First-principles data

formula  symmetry  theory  remark  E_form [eV/atom]
Fe1 Ni1 Pd2  #10  PET-OMat-S (machine-learned potential)  -  -0.01
Al5 Sr4 Zn1  #38  SevenNet-0 (machine-learned potential)  doubtful: it relaxed to a cell whose proportions differ from the given one's by over 8%  -0.22